Calculations on the point defect Zn_{Ga} (8-fold site) in Ga₃PdPt₄La₂ [C222] (on 1 of 9 sublattice sites) with HSE06 (remark: doubtful: it includes the strain energy of another functional's geometry) yield a ΔE_sub of 0.22 eV.

Calculations on the point defect Hg_{Ga} (site 3 of 3) in Ga₅InSb₆ [P4̄m2] (on 1 of 10 sublattice sites) with LDA (remark: doubtful: it includes the strain energy of another functional's geometry) yield a ΔE_sub of 0.76 eV.

Calculations on the point defect W_{Nb} in δ′-NbN [P6₃/mmc] (on 1 of 18 sublattice sites) with r²SCAN+rVV10 yield a ΔE_sub of 2.16 eV.

Calculations on the point defect Sn_{Al} in MoSi2-type AlAu₂ (on 1 of 16 sublattice sites) with rev-vdW-DF2 (remark: doubtful: it includes the strain energy of another functional's geometry) yield a ΔE_sub of 1.59 eV.

With optB88-vdW, we obtain for the point defect S_{O} (site 3 of 3) in SnLa₃O₃ [P1̄] (on 1 of 12 sublattice sites) (remark: doubtful: it includes the strain energy of another functional's geometry) a ΔE_sub of 2.63 eV.

Calculations on the point defect Pb_{In} (site 3 of 4) in Ga₃In₄As₇ [Cm] (on 1 of 12 sublattice sites) with r²SCAN (remark: doubtful) yield a ΔE_sub of 1.29 eV.

With SevenNet-l3i5 (machine-learned potential), we obtain for the point defect Ti_{Sn} in Sn₂Co [I4/mcm] (on 1 of 16 sublattice sites) a ΔE_sub of -0.86 eV.

With LDA, we obtain for the point defect Pb_{In} in GaInS₃ [P6₁] (on 1 of 6 sublattice sites) (remark: doubtful: it includes the strain energy of another functional's geometry) a ΔE_sub of 1.36 eV.

With PBEsol, we obtain for the point defect O_{N} (site 2 of 8) in Al₇InN₈ [Pm] (on 1 of 16 sublattice sites) a ΔE_sub of -0.39 eV.

With HSE06, we obtain for the point defect Si_{Al} (site 2 of 5) in Al₅In₂As₇ [Cm] (on 1 of 15 sublattice sites) (remark: doubtful: it includes the strain energy of another functional's geometry) a ΔE_sub of 2.35 eV.

Calculations on the point defect W_{Pd} in Al₂Pd [Fm3̄m] (on 1 of 16 sublattice sites) with r²SCAN+SOC (remark: doubtful) yield a ΔE_sub of 4.12 eV.

With SevenNet-l3i5 (machine-learned potential), we obtain for the point defect Zn_{Cd} (next to 4 Te) in Hg₂Cd₃STe₄ [P1] (on 1 of 9 sublattice sites) a ΔE_sub of -0.03 eV.